{"formula": "elementary step Si3H8* → SiH3SiHSiH3* + H* on the Ni/Si-terminated NiSi(111) surface precovered by 1.3 iPr-amd nm⁻²", "case": "1.54 nm² cell, iPr-amd: N,N'-diisopropylacetamidinate", "xc": "rev-vdW-DF2", "remark": "a lower path, on which other bonds change too, may exist", "d_TS(Si-H), breaking bond [Å]": 2.12, "abs(ν_imag) at the TS, rigid slab [1/cm]": 289, "total net Bader charge of the adsorbed species in the TS geometry [e]": -0.18, "ZPE difference between transition state and initial state [eV]": -0.06}
{"formula": "the reaction SiHCl3* → SiCl3* + H* on Co/Si-terminated CoSi(100) precovered with 1.3 iPr-amd per nm²", "case": "1.56 nm² cell, iPr-amd: N,N'-diisopropylacetamidinate", "xc": "rev-vdW-DF2", "d_TS(Si-H), breaking bond [Å]": 1.68, "abs(ν_imag) at the TS, rigid slab [1/cm]": 580, "total net Bader charge of the adsorbed species in the TS geometry [e]": -0.39, "ZPE difference between transition state and initial state [eV]": -0.12}
{"formula": "SiH2CH3* dissociation to SiHCH3* + H* on the Ti5Si3(0001) surface exposing both Si and Ti", "xc": "rev-vdW-DF2", "remark": "the program warned about an electronic state", "d_TS(Si-H), breaking bond [Å]": 1.97, "abs(ν_imag) at the TS, rigid slab [1/cm]": 516, "total net Bader charge of the adsorbed species in the TS geometry [e]": -1.06, "ZPE difference between transition state and initial state [eV]": -0.05}
{"formula": "bond scission SiH3CH3* → SiH2CH3* + H* on Ru/Si-terminated CsCl-structure RuSi(110) bearing 2.1 coadsorbed trimethylenemethane per nm²", "case": "0.97 nm² cell, tmm: trimethylenemethane", "xc": "rev-vdW-DF2", "d_TS(Si-H), breaking bond [Å]": 3.09, "abs(ν_imag) at the TS, rigid slab [1/cm]": 331, "total net Bader charge of the adsorbed species in the TS geometry [e]": -0.07, "ZPE difference between transition state and initial state [eV]": -0.05}